DFT results

formula  symmetry  case  method  remark  result
ordered PtS0.75Se1.25  Pm  -  HSE06+D3  -  theoretical minimum vertical band gap 0.996 eV
(10-10)-oriented magnesium sulphide surface  P63mc  3.5 Å film  HSE06@PBE  -  ionization potential 5.4 eV
ScIrCoIn  F-43m  neutral antisite Sc on the In sublattice, 32-atom cell, from the pure elements  r2SCAN  -  defect formation energy -1.0 eV
ordered Rb2Se0.5Te0.5  R-3m  -  HSE06  -  theoretical VBM–CBM gap 2.6 eV
Cs2NaTiCl6  -  (110) slab, about 11 Å thick, with Br for the outermost Cl  r2SCAN  -  net magnetic moment μ 0.1 μB per atom
BaWN3  P1  neutral missing Ba atom (site 1 of 2), 30-atom cell  DSH  doubtful  theoretical widest band gap in the vicinity of the Fermi level 1.507 eV
SrPd2Si2  I4/mmm  -  AM05  -  electronic density of states near the Fermi level (within about 0.2 eV) 0.569 states/eV per atom
(001)-oriented LaBiO4 surface  C2/c  6.2 Å film  r2SCAN  -  electron affinity (EA) 4.4 eV
CaPd2Au4  I4/mmm  Cd substituting for Pd, 1 in 8  HSE06  -  electronic density of states near the Fermi level (within about 0.4 eV) 0.232 states/eV per atom
GaAlBSb3  Cm  -  SevenNet-0 (machine-learned potential)  -  average volume per atom 25 Å^3/atom
Ti3ZnC2 MAX phase  -  Ti-site Mg (3-fold site), 1 in 24  HSE06  -  substitution energy 2.4 eV
CsSrBiBr6  P312  -  HSE06  -  theoretical widest band gap in the vicinity of the Fermi level 4.509 eV; theoretical HOMO-LUMO gap 4.509 eV
CdSnSCl2  Cmcm  -  r2SCAN+rVV10  -  average volume per atom 25 Å^3/atom
(100)-oriented La2Rh2Bi surface  P4/mbm  11.5 Å film  PBEsol  doubtful  electronic density of states near the Fermi level (within about 0.2 eV) 0.666 states/eV per atom
Mg2Sc3Hf  P4/mmm  neutral missing Hf atom, 24-atom cell  rev-vdW-DF2  -  electronic density of states near the Fermi level (within about 0.4 eV) 1.187 states/eV per atom
ordered W0.75Mo0.25Ru3  Pmm2  neutral missing W atom (site 3 of 3), 32-atom cell, from the pure elements  r2SCAN+SOC  doubtful: it includes the strain energy of another functional's geometry  defect formation energy 3.3 eV
Rh2NiAl  Fm-3m  -  OFR2  -  net magnetic moment μ 0.5 μB per atom
NbCoSi  P4/nmm  (001) surface, 12.3 Å film  r2SCAN+rVV10  doubtful: it includes the strain energy of another functional's geometry  γ_surf 2.8 J/m2
(11-20)-oriented Li2TiN2 surface  P-3m1  4.6 Å film  HSE12s  -  theoretical VBM–CBM gap 2.2 eV
Fe3Co4Ni5  P-4m2  -  PBEsol  -  unit-cell edge length a 3.485 Å; length of lattice vector c 10.45 Å
Y5Ni2Bi  Fmmm  neutral missing Bi atom, 32-atom cell  r2SCAN  -  electronic density of states near the Fermi level (within about 0.4 eV) 0.951 states/eV per atom
(010)-oriented Al2Ge2O7 surface  P21/c  9.6 Å film  TASK  -  ionization potential 8.1 eV
L12 CrPt3  Pm-3m  (311) surface, 7.0 Å film  HSE06  doubtful  electron work function 5.1 eV
barium manganese tungstate  I4/mmm  O-site N, 1 in 18  HSE06  not the ground state  theoretical widest band gap in the vicinity of the Fermi level 0.799 eV; theoretical HOMO-LUMO gap 0.799 eV; total magnetic moment per cell 14 Bohr magnetons; largest atomic spin magnetic moment 4.316 Bohr magnetons
Ti8Cd2CuAg  Pmm2  -  PET-OMat-S (machine-learned potential)  doubtful: it relaxed to a cell whose proportions differ from the given one's by over 8%  B_0 98 GPa
ordered Ta0.75Nb0.25Mo  Im-3m  -  r2SCAN  doubtful  modulus of rigidity (Hill average) 80.42 GPa; polycrystalline Young's modulus (Hill) 216.8 GPa; elastic stiffness constant C11 399.8 GPa; Voigt-Reuss-Hill Poisson ratio ν_VRH 0.348; aggregate compressional wave velocity V_P 5.205 km s⁻¹; polycrystalline transverse sound velocity 2.514 km s⁻¹
ordered CsNa0.5Li0.5Te0.75Se0.25  Fmm2  -  PET-OMat-S+D3(BJ) (machine-learned potential)  -  average volume per atom 35 Å^3/atom
KLi2LuSb2  C2/m  -  LDA  -  theoretical VBM–CBM gap 0.5 eV
Sc3P2  Pnma  -  HSE06  -  theoretical VBM–CBM gap 0.0 eV
hexagonal GST-147  -  Sb-site Pd (site 2 of 2), 1 in 16  LDA  doubtful: the moment doesn't fit the electron count, so bands are partly filled on this k-mesh  total magnetic moment per cell 0.509 Bohr magnetons; largest atomic spin magnetic moment 0.129 Bohr magnetons
(100)-oriented FeCo4 surface  I4/m  9.4 Å film  WC  -  net magnetic moment μ 2.0 μB per atom
Rb2Li2PbO4  C2/m  -  MACE-MPA-0 (machine-learned potential)  -  modulus of rigidity (Hill average) 25.60 GPa; polycrystalline Young's modulus (Hill) 66.77 GPa; Voigt-Reuss-Hill Poisson ratio ν_VRH 0.304; aggregate compressional wave velocity V_P 4.057 km s⁻¹; polycrystalline transverse sound velocity 2.151 km s⁻¹; elastic Debye temperature θ_D 288.9 K